* CdGeCl6 [No. 148], constrained to the CdSnCl6 lattice: r2SCAN meta-GGA calculated energy gap 1.85 eV